First-principles data

intermediate IM2 in the attack of H3PO4 on Si(OH)F2-OSiH3 (a molecular model of SiO2) leading to Si–O cleavage in water, 3 further explicit waters, etchant at 1 mol/L, associative path; at this point: adduct
functional: ωB97M-V/SMD//B3LYP-D4
Si–O(leaving group) Wiberg bond index: 0.39
IAO partial charge of the central Si: 1.99 e
IAO charge on the leaving O: -0.85 e

fourth intermediate in the aqueous cleavage of the Si-O bond of Si(NHSiH3)2(OH)-OSiH3 (a cluster model of silicon oxynitride) by H3PO4, 3 further explicit waters, etchant at 1 mol/L, associative path; at this point: adduct
functional: ωB97M-V/SMD//B3LYP-D4
Si–O(leaving group) Wiberg bond index: 0.53
IAO partial charge of the central Si: 1.77 e
IAO charge on the leaving O: -0.99 e

intermediate in the aqueous cleavage of the Si-O bond of Si(CH3)3-OSi(OH)3 (a cluster model of a silylated oxide or low-k film) by OH⁻ with N(CH3)4⁺, 3 further explicit waters, etchant at 1 mol/L, its parts already together, associative path; at this point: adduct
functional: ωB97M-V/SMD//B3LYP-D4
Si–O(leaving group) Wiberg bond index: 0.39
IAO partial charge of the central Si: 1.51 e
IAO charge on the leaving O: -1.03 e

the second intermediate in the aqueous cleavage of the Si-O bond of Si(OSiH3)(OH)2-OSiH3 (a cluster model of SiO2) by HF, 3 further explicit waters, etchant at 1 mol/L, associative path; at this point: adduct
functional: ωB97M-V/SMD//B3LYP-D4
Si–O(leaving group) Wiberg bond index: 0.39
IAO partial charge of the central Si: 1.93 e
IAO charge on the leaving O: -0.85 e
new-bond Si–F Wiberg index: 0.52

TS1 structure for attack of NH3 on Si(OH)2F-OSi(OH)3 (a molecular model of SiO2) leading to Si–O cleavage in water, 3 further explicit waters, etchant at 1 mol/L, associative path; at this point: Si-N forms
functional: ωB97M-V/SMD//B3LYP-D4
Si–O(leaving group) Wiberg bond index: 0.71
IAO partial charge of the central Si: 1.97 e
IAO charge on the leaving O: -1.02 e
Wiberg bond order of the Si–N bond being formed: 0.12

intermediate in the aqueous cleavage of the Si-O bond of Si(OSiH3)2(OH)-OSiH3 (a cluster model of SiO2) by water (helped by acetic acid), 3 further explicit waters, etchant at 1 mol/L, associative path; at this point: adduct
functional: ωB97M-V/SMD//B3LYP-D4
Si–O(leaving group) Wiberg bond index: 0.54
IAO partial charge of the central Si: 1.86 e
IAO charge on the leaving O: -0.99 e

first intermediate in the aqueous cleavage of the Si-O bond of Si(OH)2-O in the ring Si(OH)2O(Si(OH)2O) (a cluster model of strained SiO2) by H3PO4, 3 further explicit waters, etchant at 1 mol/L, associative path; at this point: adduct
functional: ωB97M-V/SMD//B3LYP-D4
Si–O(leaving group) Wiberg bond index: 0.61
IAO partial charge of the central Si: 1.88 e
IAO charge on the leaving O: -1.02 e

second transition state in the aqueous cleavage of the Si-O bond of Si(OSiH3)(OH)2-OSiH3 (a cluster model of SiO2) by water (helped by NH4⁺), 3 further explicit waters, etchant at 1 mol/L, associative path; at this point: H transfer
functional: ωB97M-V/SMD//B3LYP-D4
Si–O(leaving group) Wiberg bond index: 0.55
IAO partial charge of the central Si: 1.86 e
IAO charge on the leaving O: -1.01 e